Within HSE06, a zinc-for-platinum substitution in tetragonal diplatinum silicide (I4/mmm, tetragonal) (1 out of 16) is found to have a density of electronic states g(E) within roughly 0.4 eV on either side of the Fermi level of 0.239 states/eV per atom.
Within GAM, MgHfZn2 (P4/mmm) is found to have a density of electronic states g(E) within roughly 0.4 eV on either side of the Fermi level of 0.391 states/eV per atom.
trigonal Mo₂TiSiC₄ (P3m1, trigonal) was studied in PBEsol, where its density of electronic states g(E) within roughly 0.4 eV on either side of the Fermi level equals 0.290 states/eV per atom.
Within r²SCAN, Ge substituting for Al (site 3 of 4) in TiCo2Ni3Al4 (P4mm) (1 in 16) is found to have a density of electronic states g(E) within roughly 0.4 eV on either side of the Fermi level of 0.638 states/eV per atom.
Within PBEsol, a neutral native hafnium interstitial in rhombohedral Re₃HfS₄Te₄ (R3m, rhombohedral) (24-atom supercell) is found to have a density of electronic states g(E) within roughly 0.4 eV on either side of the Fermi level of 0.388 states/eV per atom.
Tl substituting for Sn in alpha-SnO (P4/nmm) (1 in 16) was studied in r²SCAN, where its density of electronic states g(E) within roughly 0.4 eV on either side of the Fermi level equals 0.077 states/eV per atom.
Ti2Pd9Ge (P4/mmm) was studied in BEEF-vdW, where its density of electronic states g(E) within roughly 0.4 eV on either side of the Fermi level equals 0.379 states/eV per atom.
Bi substituting for Sn in Hf3C2Sn (P63/mmc) (1 in 6) was studied in r²SCAN, where its density of electronic states g(E) within roughly 0.4 eV on either side of the Fermi level equals 0.252 states/eV per atom.
Within r2SCAN+rVV10, orthorhombic Fe₁₂B₅Si (Immm, orthorhombic) (remark: doubtful: the cell's symmetry or starting geometry may have kept it from a lower structure) is found to have a density of electronic states g(E) within roughly 0.4 eV on either side of the Fermi level of 0.577 states/eV per atom, a spin polarization near the Fermi level of -38.22 % and a largest local magnetic moment (spin contribution) of 2.687 μB.
An arsenic-for-ruthenium substitution in pyrite-type ruthenia (1 out of 8) was studied in PBEsol, where its density of electronic states g(E) within roughly 0.4 eV on either side of the Fermi level equals 0.566 states/eV per atom.
Within HLE17, tetragonal Ir₂YLaP₂O₂ (P4mm, tetragonal) is found to have a density of electronic states g(E) within roughly 0.4 eV on either side of the Fermi level of 0.596 states/eV per atom.
triclinic zirconium zinc nitride (Zr₈ZnN₄) (P-1, triclinic) was studied in r²SCAN, where its density of electronic states g(E) within roughly 0.4 eV on either side of the Fermi level equals 0.541 states/eV per atom.
hexagonal intermetallic Sc₂ZnAl₃ (P6₃/mmc, hexagonal) was studied in r²SCAN, where its density of electronic states g(E) within roughly 0.4 eV on either side of the Fermi level equals 0.644 states/eV per atom.
Within OFR2, Co2Ir3Al5 (C2/m) is found to have a density of electronic states g(E) within roughly 0.4 eV on either side of the Fermi level of 0.416 states/eV per atom.
tetragonal intermetallic Sr₃Pt₄Zn₄ (I-42m, tetragonal) was studied in HSE06, where its density of electronic states g(E) within roughly 0.4 eV on either side of the Fermi level equals 0.295 states/eV per atom.
A neutral oxygen monovacancy (3-fold site) in hexagonal calcium bismuth oxide (Ca₅Bi₃O₁₂) (P-62m, hexagonal) (40-atom supercell) was studied in HSE06, where its density of electronic states g(E) within roughly 0.4 eV on either side of the Fermi level equals 0.071 states/eV per atom.